Calculated properties

## I6 Sr2 Yb1 (P$\bar{3}$1m)
r2SCAN+rVV10 results
E$_{f}$: -1.83 eV/atom

## Fe1 Mn1 Si2 Y2 (P$\bar{4}$m2)
r2SCAN results
E$_{f}$: -0.59 eV/atom

## Be1 Ca1 F1 P1 (P4/nmm)
r2SCAN results
E$_{f}$: -2.14 eV/atom

## ordered K1.5Na0.5US3 (#12)
r2SCAN+rVV10 results
E$_{f}$: -1.74 eV/atom

## AgSbS$_{2}$ (silver antimony sulfide) (P2/c)
r2SCAN results
E$_{f}$: -0.23 eV/atom
lab value: AgSbS2 (phase not stated): formation enthalpy = -103 kJ/mol (298 K, EMF)

## C$_{12}$H$_{22}$N$_{4}$O$_{2}$ (Fdd2)
r2SCAN+rVV10 results
E$_{f}$: -0.17 eV/atom

## Hf5Mn4Co (P4/mmm)
r2SCAN results
E$_{f}$: -0.09 eV/atom

## C$_{36}$H$_{34}$N$_{2}$ (P$\bar{1}$)
r2SCAN+rVV10 results
E$_{f}$: -0.02 eV/atom

## Br8 Ge3 Tl2 (C2/m)
r2SCAN+rVV10 results
E$_{f}$: -0.65 eV/atom

## Au1 Bi8 Pt3 (R$\bar{3}$)
r2SCAN+rVV10 results
E$_{f}$: -0.20 eV/atom

## Ag1 La3 Si2 (Pnma)
r2SCAN results
E$_{f}$: -0.62 eV/atom

## MnP$_{3}$O$_{9}$ (manganese(III) metaphosphate) (Cc)
r2SCAN+U results
E$_{f}$: -2.33 eV/atom

## Ba3 Ga2 Sn4 (C2/m)
r2SCAN results
E$_{f}$: -0.67 eV/atom

## Rb2CuIrCl6 (P-3m1)
r2SCAN+rVV10 results
E$_{f}$: -1.37 eV/atom

## C3 Ge3 Nb2 Zr4 (C2/c)
r2SCAN results
E$_{f}$: -0.81 eV/atom

## Bi1 Ca2 O6 Sn1 (R3)
r2SCAN results
E$_{f}$: -2.19 eV/atom